DFT results

C40 WAl₂ by PBEsol → DOS near E_F (about ±0.2 eV) 0.737 states/eV per atom